compound & space group & case & method & remark & result \\
\hline
Ir3Ge & Pm-3m & - & MS2 & - & volume 14.1 Å³/atom \\
Mo$_3$Ru$_2$Ni & P-6m2, #187 & - & DFT-HSE06 & - & bulk modulus 290 GPa \\
low-pressure Mg$_3$BN$_3$ & - & - & DFT-HSE06 & - & calculated smallest direct gap 2.598 eV \\
PdAuSn & F-43m & - & DFT-r2SCAN & doubtful: two programs disagree under PBEsol & reflectance at 589 nm 64.40 %; refractive index at 589 nm 1.179; refractive index at 193 nm 1.205 \\
KAgTlAlS$_4$ & I-4, #82 & - & mBJ & - & mean electron mass 0.56 m_e \\
TaRuCoAl & Pmmm, #47 & - & BEEF-vdW & - & net moment 0.19 μB/atom \\
Os4Si3Ge3 & C222 & - & PET-OMat-S+D3(BJ) (machine-learned potential) & without LO-TO splitting & top optical phonon 503 cm-1 \\
BaGe7P12 & R-3 & +1% biaxial strain in the (0001) plane & DFT-r2SCAN & - & calculated smallest direct gap 1.387 eV \\
Ag$_3$POTe$_3$ & Cm, #8 & - & DFT-HSE06 & - & calculated smallest direct gap 1.334 eV \\
HfSn2PtS8 & P3m1 & - & TM & - & hole mass (harmonic mean over directions) 2.062 m_e; median energy of the optical transitions 4.441 eV \\
TiGa2 & Cmmm & -2.4% uniaxial strain along [010] & DFT-PBEsol & - & calculated band gap 0.00 eV \\
LuAsO$_4$ & I4$_1$/amd, #141 & - & vdW-DF-C09 & - & calculated smallest direct gap 3.723 eV \\